[TASK] F-containing As vacancy near the interface of Al₂O₃ on an Ga-terminated GaAs(001) surface, 1.7 Å inside GaAs from interface 1, the cation-terminated top GaAs (001) surface capped by Al₂O₃ (remark: one site in one model; a metastable level in HSE06; includes a wider rearrangement of the stack; its depth differs with its charge; the same calculation in HSE06 missed its lab check): transition level above valence band of GaAs (0/-1) = 1.46 eV, transition level above valence band of GaAs (-1/-2) = 0.40 eV